Computed values

wurtzite GaN (P63mc), +1% biaxial strain in the (11-20) plane | r²SCAN | n_avg (long-wavelength limit, mean over directions) 2.345 [experiment: unstrained GaN (wurtzite, P63mc): refractive index 2.4 (at 555 nm, 300 K)]
CuAlS2 (R-3m) | PBEsol | mean clamped-ion dielectric constant 7.147 | n_avg (long-wavelength limit, mean over directions) 2.674 [experiment: CuAlS2 (chalcopyrite, I-42d): refractive index 2.4]
BaRa2PbF8 (P4/mmm, #123) | PBE0-1/3+SOC | arithmetic mean of the Voigt and Reuss shear moduli 23.81 GPa | Young's modulus E in the Hill approximation 63.06 GPa | max. Γ phonon freq. (computed cell) 319.8 1/cm | energy of mixing ΔE_mix (reference states: BaRa3F8 and BaPb3F8, both in space group Pm-3m) 8.946 meV per atom | ν (Hill average) 0.324 | polycrystalline longitudinal elastic wave velocity vl 3.735 km s⁻¹
La2PdCuGe2 (P-6m2), +1.6% uniaxial strain along [1-100] | HSE06 | lowest optical phonon frequency at Γ (imaginary shown as negative) 31.32 1/cm